First-principles data

RPBE gives the (110) surface of Co4 Ge1 Mn3 (space group Im-3m) (slab: large) a RPBE-calculated oxygen adsorption energy ΔE_O* of -0.875 eV.